crystal & space group & system & theory & density of states N(E) averaged over approximately EF ± 0.4 eV [states/eV per atom] \\
\hline
Hf2NbRh6Zn3 & No. 71 & -1.5% uniaxial strain along [010] & r2SCAN+SOC & 0.414 \\